Calculations on LiPbF3 (R3m, no. 160) with LDA yield an atomic volume of 11.4 Å3/atom.

Calculations on Sn4S5 (I4/m, no. 87) (ε_biax = +2.4% in the (110) plane) with r²SCAN yield an atomic volume of 25.2 Å3/atom.

With r²SCAN, we obtain for Ca2H2O2ClBr (P3m1) (remark: without LO-TO splitting) a maximum zone-center phonon frequency (no LO-TO splitting) of 3752 1/cm.

Calculations on ordered In0.4Ga0.2Al0.4P (I-4m2, no. 119) with GFN1-xTB (tight binding) (remark: without LO-TO splitting) yield a maximum zone-center phonon frequency (no LO-TO splitting) of 386 1/cm.

Calculations on Na2TlNbO4 (I-42m, no. 121) (ε_biax = -2% in the (001) plane) with LDA yield a computed minimum direct energy gap of 3.449 eV.

With HISS, we obtain for K2TeS3 (Cc) (on the lattice of Ag2TeS3) a computed minimum direct energy gap of 2.456 eV.

With HSE06, we obtain for Rh2O3(II)-type In2O3 (ε_biax = -3% in the (010) plane) a first-shell O bond distance (max.) of 2.233 Å and a relative change in the (010) interplanar spacing of 2.624 %.

Calculations on BeCdSeTe (Pmm2, no. 25) with GGA-PBEsol yield an atomic volume of 24.7 Å3/atom.

With LDA, we obtain for Zr6AlC (R-3, no. 148) (at the lattice parameters of Zr6AlO) an average DOS within approximately ±0.2 eV of the Fermi level of 0.959 states/eV per atom.

With LDA, we obtain for Cu2STe (P-4m2) (+2.4% biaxial strain in the (100) plane) an atomic volume of 20.0 Å3/atom.

Calculations on Ta2AlC (R-3m, no. 166) with HSE06 yield a formation energy per atom of -0.53 eV/atom.

With GGA-PBEsol, we obtain for BiInO3 (Cm, no. 8) a formation energy per atom of -1.38 eV/atom.

Calculations on PdPt2Te3Se3 (R3, no. 146) with PET-OMAD-S (machine-learned potential) (remark: doubtful: it includes the strain energy of another functional's geometry) yield a formation energy per atom of -0.36 eV/atom.

Calculations on C15 TaV2 (Fd-3m, no. 227) (+1.6% biaxial strain in (111), no Poisson relaxation) with HSE06 yield a computed E_g of 0.00 eV. When unstrained TaV2 (C-15, Fd-3m) is measured, the band gap is 0 eV (a metal, no gap).

With GGA-PBEsol, we obtain for Ba2CuO3 (Immm, no. 71) (remark: without LO-TO splitting) a maximum zone-center phonon frequency (no LO-TO splitting) of 469 1/cm.

With GGA-PBEsol, we obtain for SrHfP2O8 (P-3m1) a Debye temperature from elastic constants of 430.5 K.

Calculations on ordered Cd0.5Zn0.5Se0.25Te0.75 (P3m1, no. 156) with PET-OMat-S (machine-learned potential) yield an atomic volume of 31.4 Å3/atom.

With r²SCANh, we obtain for MgHgGe2As4 (I-4) a computed E_g of 0.80 eV.

With rev-vdW-DF2, we obtain for HfSnSe2Te2 (C2/m, no. 12) (ε_biax = +2% in the (100) plane) (remark: without LO-TO splitting) a maximum zone-center phonon frequency (no LO-TO splitting) of 184 1/cm.

With HSE06, we obtain for SiO2 (I-42d) (+3% uniaxial strain along [110]) a computed E_g of 7.45 eV. When unstrained SiO2 (phase not stated) is measured, the band gap is 9.0 eV (indirect).

Calculations on Mo4B2SnGe (P-6m2) with PET-MAD-S 1.6 (machine-learned potential) (remark: without LO-TO splitting) yield a maximum zone-center phonon frequency (no LO-TO splitting) of 678 1/cm.

With HSE06, we obtain for KAuC2 (P4/mmm, no. 123) a computed E_g of 2.86 eV.

With rVV10, we obtain for CuF3 (C2/m, no. 12) (ε_biax = -2.4% in the (001) plane) a max. atomic spin moment m_s of 1.102 μB, an E_strained − E_unstrained of 5.907 meV per atom and an average in-plane stress (tensile positive) of -3.219 GPa.

Calculations on AgCuZnSiTe4 (I-4) with HSE06 yield a minimum optical phonon frequency ω_min at the Γ point (imaginary modes negative) of 45.33 1/cm.

Calculations on Al3B4N7 (R3m) (at 10 GPa) with PET-OMat-S (machine-learned potential) yield a direction-averaged lattice contribution to the thermal conductivity at 300 K of 71.31 W/mK, a lattice thermal conductivity κ_⊥ (normal to c) at 300 K of 75.63 W/mK, a c-axis lattice thermal conductivity at 300 K of 62.66 W/mK and an isotropic average of the lattice thermal conductivity tensor at 300 K in the absence of isotopic disorder of 73.61 W/mK.

With HSE06+D3(BJ), we obtain for NbOClBr2 (C2) an atomic volume of 24.5 Å3/atom.

Calculations on Sr4Sb2O (I4mm, no. 107) (ε_[001] = +2%, uniaxial) with GGA-PBEsol yield a mean strain normal to the load axis of -0.418 %.

Calculations on LaNbSe4 (C2/c, no. 15) with GGA-PBEsol yield a formation energy per atom of -1.16 eV/atom.

With r²SCAN, we obtain for K2NiF4-type Sr2TiO4 (ε_biax = +0.5% in the (110) plane) a lattice parameter a of 3.898 Å, a c lattice constant of 12.68 Å, a density of 4.951 g/cm³, a ⟨d_NN⟩ of 2.120 Å, a minimum first-shell distance around Ti of 1.949 Å and a first-shell Ti bond distance (max.) of 1.996 Å. Experimentally, unstrained Sr2TiO4 (I4/mmm) has a density of 4.7 g/cm³. Experimentally, unstrained Sr2TiO4 (Ruddlesden-Popper, I4/mmm) has a = 3.89, c = 12.7 Å.

Calculations on Bi2SiO5 (Cmc21, no. 36) (ε_[100] = -1%, uniaxial) with DD-r²SCANH yield a computed E_g of 4.75 eV.

Calculations on ordered Sc0.2Ga0.2Al0.6N (Imm2, no. 44) with HSE06 yield a computed minimum direct energy gap of 3.758 eV.

With r²SCAN, we obtain for Pd3In (Pm-3m, no. 221) (ε_biax = +0.75% in the (111) plane) a lattice parameter a of 4.010 Å, a density of 11.18 g/cm³, a ⟨d_NN⟩ of 2.822 Å, a minimum first-shell distance around In of 2.822 Å, a first-shell In bond distance (max.) of 2.849 Å and a relative change in the (111) interplanar spacing of -0.675 %.